indium gallium zinc oxide (P2/m), F_i-H_i, Ga and Zn ordered in rows, charge 0, atom: Ga with 5 O at 1.90 to 2.08 Å and 1 F at 1.93 Å, 1.9 Å from the defect
functional: r²SCAN ΔSCF
remark: such values missed their lab check, which had only other elements
Ga 2p core-level binding energy shift from the defect-free crystal: -0.04 eV
Ga 2p BE shift due to initial-state effects, relative to the perfect lattice: -0.15 eV
final-state contribution to the Ga 2p core-level shift relative to the perfect crystal: 0.11 eV